DFT results

HfCo2 (Fd-3m), at 9 GPa by PET-OMAD-S (machine-learned potential) -> lowest optical phonon at the zone centre (negative if imaginary) 118.7 cm⁻¹
Pb4Sn2P2O13 (Imm2) by SevenNet-l3i5 (machine-learned potential) -> lowest optical phonon at the zone centre (negative if imaginary) -375.5 cm⁻¹
Ga5PAs4 (I-4) by WC -> lowest optical phonon at the zone centre (negative if imaginary) 87.04 cm⁻¹
In6P5As (C222), -2.4% biaxial strain in the (001) plane, other dimensions held by r²SCAN -> lowest optical phonon at the zone centre (negative if imaginary) 55.84 cm⁻¹
InI, sheet, +1% uniaxial strain in its plane, at right angles to a shortest lattice vector, other dimensions held by PBE -> lowest optical phonon at the zone centre (negative if imaginary) 25.65 cm⁻¹
ScAu2FeO4 (P-3m1) by MACE-MPA-0 (machine-learned potential) (remark: not the ground state) -> lowest optical phonon at the zone centre (negative if imaginary) 51.82 cm⁻¹
Ti2TaAl5 (Pmm2) by PET-OMAD-S (machine-learned potential) -> lowest optical phonon at the zone centre (negative if imaginary) 140.3 cm⁻¹
rutile TiO2 (P42/mnm), +0.75% biaxial strain in the (001) plane by PBE -> lowest optical phonon at the zone centre (negative if imaginary) -108.7 cm⁻¹, mean electronic relative permittivity 7.877, long-wavelength refractive index (mean over directions) 2.807; vs measured: unstrained TiO2 (rutile, P42/mnm): electronic permittivity 7 (single crystal, direction not clearly stated), refractive index 2.6 (single crystal, at 1000 nm)
RuRhAl2 (P4/mmm) by PBEsol -> lowest optical phonon at the zone centre (negative if imaginary) 146.4 cm⁻¹
BaPbHf2O6 (P4/mmm) by PBEsol -> lowest optical phonon at the zone centre (negative if imaginary) -76.52 cm⁻¹
InAlAsSb (R3m) by PBE -> lowest optical phonon at the zone centre (negative if imaginary) 45.98 cm⁻¹
TaRuZn2 (Fm-3m) by MACE-MPA-0 (machine-learned potential) -> lowest optical phonon at the zone centre (negative if imaginary) 53.79 cm⁻¹
AgSn2 (Fm-3m) by PET-OMat-S (machine-learned potential) -> lowest optical phonon at the zone centre (negative if imaginary) 64.93 cm⁻¹
BC8 Si, at 1.5 GPa by PBEsol -> lowest optical phonon at the zone centre (negative if imaginary) 143.6 cm⁻¹
PtPdSi (F-43m), +3% uniaxial strain along [001], other dimensions held by PBE (remark: doubtful: differences from other cells or methods may come from unequal k-meshes, smearings or other settings) -> lowest optical phonon at the zone centre (negative if imaginary) 144.4 cm⁻¹
Cd3PbS3Se (P3m1) by PET-MAD-S 1.6 (machine-learned potential) -> lowest optical phonon at the zone centre (negative if imaginary) -32.07 cm⁻¹
ReSSe (P63mc) by PBE+D3(BJ) -> lowest optical phonon at the zone centre (negative if imaginary) 24.77 cm⁻¹
C, sheet by PBEsol -> lowest optical phonon at the zone centre (negative if imaginary) 874.4 cm⁻¹
SnSi4Ge5 (I-4m2), -3.6% biaxial strain in the (001) plane by r²SCAN -> lowest optical phonon at the zone centre (negative if imaginary) 54.23 cm⁻¹
Mg2SnS3 (Immm) by PBEsol -> lowest optical phonon at the zone centre (negative if imaginary) 91.75 cm⁻¹
2H-Ge, at 1.5 GPa by r²SCAN -> lowest optical phonon at the zone centre (negative if imaginary) 53.84 cm⁻¹
Fe2Co3Pt3 (P-4m2) by SevenNet-0 (machine-learned potential) -> lowest optical phonon at the zone centre (negative if imaginary) 53.05 cm⁻¹
In4NPAs2 (P-42m) by GFN1-xTB (tight binding) -> lowest optical phonon at the zone centre (negative if imaginary) 19.81 cm⁻¹
CsGaOSe (Pmm2) by MACE-MPA-0 (machine-learned potential) -> lowest optical phonon at the zone centre (negative if imaginary) 31.14 cm⁻¹
Sr2CrCoO6 (P4/mmm) by SevenNet-0 (machine-learned potential) -> lowest optical phonon at the zone centre (negative if imaginary) -280.9 cm⁻¹
Mg2PBr (P3m1), -1.2% biaxial strain in the (0001) plane by SevenNet-l3i5 (machine-learned potential) -> lowest optical phonon at the zone centre (negative if imaginary) 70.73 cm⁻¹
Hf3Mo3C2N4 (P-3m1) by SevenNet-0 (machine-learned potential) -> lowest optical phonon at the zone centre (negative if imaginary) 45.93 cm⁻¹
GeBiSbSe4 (I-4m2) by PET-OMAD-S (machine-learned potential) -> lowest optical phonon at the zone centre (negative if imaginary) -102.7 cm⁻¹
LuScAl2O6 (Imm2) by PBEsol -> lowest optical phonon at the zone centre (negative if imaginary) -77.89 cm⁻¹, mean electronic relative permittivity 4.383, long-wavelength refractive index (mean over directions) 2.094
YIn2GaO6 (P-6m2) by PBE -> lowest optical phonon at the zone centre (negative if imaginary) 53.10 cm⁻¹
2H-CuGaO2 (P63/mmc), +2% biaxial strain in the (0001) plane, other dimensions held by PBE -> lowest optical phonon at the zone centre (negative if imaginary) 48.36 cm⁻¹
B2NP (R3m), +1.6% uniaxial strain along [0001] by PBEsol -> lowest optical phonon at the zone centre (negative if imaginary) 293.9 cm⁻¹